Calculations on CuLaBaSe₃ (space group No. 62) with HSE yield a Nv*K* for holes (HSE06) of 1.0, a hole mass mh along the lowest-mass direction with the HSE06 hybrid functional of 0.89 m_e, a HSE06 hole effective mass along the heaviest direction of 1.32 m_e, a minimum vertical separation between the two highest valence bands near the VBM (HSE06) of 0.03 eV, an assured p-type complexity factor at the HSE06 level of 1.0 and an assured m*_DOS,h (HSE06) of 1.09 m_e. Calculations on Y3InO6 (space group P1) with r²SCAN yield a compression modulus of 152 GPa. Calculations on a neutral missing nitrogen atom (v_{N}) in NiCaBN (space group No. 129) (N-rich conditions) with r²SCAN yield a defect formation energy of 3.09 eV. Calculations on AgLa₃N (space group No. 62) with r²SCAN yield a modulus of rigidity of 26 GPa and an E-modulus of 68 GPa.